Calculated properties

| Crystal | Case | Theory | Remark | Change in enthalpy on reaction, ΔH, at 298 K [eV] |
|---|---|---|---|---|
| reaction Rh(EtCp)(cod)(g) + 0.9911 chd(g) → Rh(s) + 2.743 cyclo[C(CHCH3)CHCHCHCH](g) + 1.746 CH4(g) | chd: 1,3-cyclohexadiene, cod: 1,5-cyclooctadiene | CCSD(T) with measured sublimation enthalpies | - | 1.29 |
| reaction Ru(Me-amd)2(CO)2(g) + 2 AlH3(N(CH3)3)(g) → Ru(s) + 2 AlH2(Me-amd)(g) + 2 N(CH3)3(g) + 2 CO(g) + H2(g) | Me-amd: N,N'-dimethylacetamidinate | ωB97M(2) with measured sublimation enthalpies | the same calculation in ωB97M-V missed its lab check | 0.15 |
| reaction Mo(PhEt)2(g) + 16 HCOOH(g) → Mo(s) + 32 CO(g) + 26 H2(g) | PhEt: ethylbenzene | ωB97M(2) with measured sublimation enthalpies | the same calculation in ωB97M-V missed its lab check | 24.93 |
| reaction MoCl4(gas) + 4 SiH3CH3(gas) ⟶ MoSi2(solid) + 2 SiCl2(gas) + 6 H2(gas) + 4 CH3(gas) | - | CCSD(T) with measured sublimation enthalpies and rev-vdW-DF2's formation energy of the solid | - | 5.66 |